formula	space group	method	remark	E_f [eV per atom]
FeCoPtNi	Pmmm	DFT-r2SCAN	doubtful: it includes the strain energy of another functional's geometry	-0.22
CuGaS₂	P4/mmm	DFT (LDA)	-	-0.45